ZrPtGa in P-62m by r2SCAN meta-GGA → mean atomic volume 17.6 Å3/atom
NiPt2Cu in R-3m, rhombohedral by r2SCAN meta-GGA → mean atomic volume 13.5 Å3/atom
NiTi11O24 in Pmmm, orthorhombic by r2SCAN meta-GGA → mean atomic volume 10.3 Å3/atom
Zr2GeO6 in C2/c, monoclinic by r2SCAN meta-GGA → mean atomic volume 11.0 Å3/atom
BaMgAl in P4/nmm, tetragonal by r2SCAN meta-GGA → mean atomic volume 32.6 Å3/atom
NaLiCaMo6Se8 in P1, triclinic by r2SCAN meta-GGA → mean atomic volume 21.3 Å3/atom
CrZr2VN4 in P6_3/mmc, hexagonal by r2SCAN meta-GGA → mean atomic volume 10.5 Å3/atom
WSi3 in Cmcm, orthorhombic by r2SCAN meta-GGA → mean atomic volume 14.1 Å3/atom
Na3SeF in Pm-3m, cubic by r2SCAN meta-GGA → mean atomic volume 17.9 Å3/atom
Cr3N4 in P-3m1, trigonal by r2SCAN meta-GGA → mean atomic volume 8.6 Å3/atom
CaBi2O6 in P321, trigonal by r2SCAN meta-GGA → mean atomic volume 14.3 Å3/atom
gamma-brass Cu9Ga4 by r2SCAN meta-GGA → mean atomic volume 12.4 Å3/atom
BiNb7B8O32 in I-42m, tetragonal by r²SCANh → mean atomic volume 8.9 Å3/atom
Cs2Rb2PdTe2Cl2 in Cmmm by r²SCAN+rVV10 → mean atomic volume 36.3 Å3/atom
CsSr3Nb8O16 in Pm, monoclinic by r2SCAN meta-GGA → mean atomic volume 14.0 Å3/atom
PbZrO4 in Cmmm, orthorhombic by r2SCAN meta-GGA → mean atomic volume 13.5 Å3/atom